Calculated properties

Crystal, Space group, System, Method, E_form [eV]
Hg2ZnSeTe2, No. 156, "neutral Se_{Hg} (next to 4 Te), 24-atom cell, from the pure elements", r2SCAN meta-GGA, 1.82